Simulation summary

[r²SCAN+rVV10] As4Ca3In2 (No. 58), absolute temperature 300 K: third-order anharmonic force in classically sampled thermal configurations as a percent of the harmonic force = 19, four-phonon percentage of the total scattering rate of heat-carrying phonons = 12, coherences' conductivity κ_C as a percentage of total lattice thermal conductivity = 9